According to r²SCAN+rVV10, CoSbTe(100) [P213, No. 198] has a semi-local DFT electron affinity (EA) of 4.55 eV and a semi-local DFT ionization potential (IP) of 5.04 eV.
According to DFT (r2SCAN), D022 Al3Hf(112) (remark: on (112), next to Hf) has a r2SCAN activation energy for dissociation of adsorbed H2 of 0.29 eV and a r2SCAN saddle-point energy for H2 dissociation of -0.27 eV.
According to r²SCAN+rVV10, IrNi2Sc3(01-14) [P-3m1, No. 164] has a work function of 3.86 eV.
At the DFT-PBEsol level, V2Ti2C3(201) [C2/m, No. 12] shows a work function of 3.72 eV.
At the optB86b-vdW level, AsSe2 [C2, No. 5] shows an average volume per atom of 25.1 A^3/atom.
At the BEEF-vdW level, the oxygen interstitial (O_i) in Ga3Ca2 [Fdd2, No. 43] shows an interstitial oxygen binding energy of 3.88 eV, a ΔV on adding one O atom of 10.5 Å³ and a difference in total cell magnetic moment (with minus without one interstitial O atom) of 0.00 Bohr magnetons.
At the hybrid DFT (HSE06) level, Ag3SbS4 [Pmn21, No. 31] shows a theoretical smallest direct gap of 1.33 eV, a theoretical SOC-corrected band gap of 1.32 eV, a ρ of 4.83 g cm⁻³ and a decomposition energy (negative if stable) of -10 meV atom⁻¹.
At the hybrid DFT (HSE06) level, Bi4Te5S [Cm] shows a theoretical smallest direct gap of 0.86 eV.
According to DFT-PBEsol, the (110) surface of V2IrB2 [Pnnm] has a surface formation energy of 3.39 J/m^2.
According to DFT-PBEsol, the (310) surface of spinel ZnGa2O4 [Fd-3m] (remark: may be polar) has a surface formation energy of 1.46 J/m^2.
According to DFT (r2SCAN), CdMg7Ag16Ge8O32 [I-4, No. 82] has a heat of formation of -1.43 eV per atom.
According to r²SCAN+U, Ba2MnTiO5 [Ima2] has a total magnetic moment per atom of 0.00 Bohr magnetons per atom.
According to DFT (r2SCAN), GaInAg2S4 [I-4, No. 82] has a theoretical band-gap energy of 1.17 eV.
At the DFT (r2SCAN) level, Ba3BO7P [P63mc, No. 186] shows a ρ of 4.83 g cm⁻³, a decomposition energy (negative if stable) of 29 meV atom⁻¹ and a cohesive energy of 6.01 eV per atom. In experiments on it, the density is 4.883 g/cm³ (hexagonal, calculated from X-ray cell).
According to hybrid DFT (HSE06), ZnCaSi3O8 [P-1, No. 2] has a theoretical band-gap energy of 6.08 eV.
At the DFT (r2SCAN) level, InCdAsS [R3m, No. 160] shows a heat of formation of -0.58 eV per atom.
According to DFT (r2SCAN), Fe3MnTa2 [P63/mmc, No. 194] has a heat of formation of -0.08 eV per atom.
According to DFT (r2SCAN), Ti4FeZn [P4/mmm] has a ρ of 5.75 g cm⁻³, a decomposition energy (negative if stable) of 20 meV atom⁻¹, a cohesive energy of 4.29 eV per atom and a total DOS at the Fermi energy of 0.59 per eV per atom.
According to DFT (r2SCAN), Sn2Te5 [C2/m, No. 12] has a total magnetic moment per atom of 0.00 Bohr magnetons per atom.
According to r²SCAN+rVV10, CdDyCsSe3(130) [Cmcm, No. 63] has a surface formation energy of 0.44 J/m^2.
According to DFT (r2SCAN), B32 ZnLi(100) has a work function of 3.27 eV.
According to HSE06+D3, W17TiSe36 [P-6m2, No. 187] has a theoretical band-gap energy of 0.00 eV.
At the DFT (r2SCAN) level, ScZr [P-6m2] shows a heat of formation of 0.03 eV per atom.
At the DFT (r2SCAN) level, CrGa35N36 [Cm, No. 8] shows a ρ of 6.07 g cm⁻³, a decomposition energy (negative if stable) of 24 meV atom⁻¹ and a cohesive energy of 4.46 eV per atom.
At the DFT-PBEsol level, MoAl7La24O48 [Cm, No. 8] (remark: the magnetic order is undecided) shows a total magnetic moment per atom of 0.04 Bohr magnetons per atom.
At the r²SCAN+rVV10 level, TiGeTe4 [P2/m, No. 10] shows a bulk elastic modulus of 33 GPa.
At the DFT (r2SCAN) level, the (111) surface of Mn7Fe [Fm-3m] (remark: on the Mn3Fe side of (111), C next to Mn, H to Fe and Mn) shows a dissociative chemisorption energy of CH4 with fragments on neighbouring sites at the r²SCAN level of -0.30 eV.
According to DFT (r2SCAN), AuGe15Te8Se8(03-2) [P1, No. 1] (remark: perhaps lowered by a distortion) has a surface formation energy of 0.21 J/m^2.
According to DFT (r2SCAN), NiZr5Ge3(0001) [P63/mcm, No. 193] (no spin) has a surface formation energy of 1.72 J/m^2.
According to DFT (r2SCAN), ZnCuMg [Imma, No. 74] has an average volume per atom of 14.8 A^3/atom.
According to DFT (r2SCAN), Cu4Ba3As4 [Immm, No. 71] has an average volume per atom of 22.0 A^3/atom.
According to r²SCAN+U, Na2NiSiO4 [Pc] has a theoretical smallest direct gap of 3.40 eV.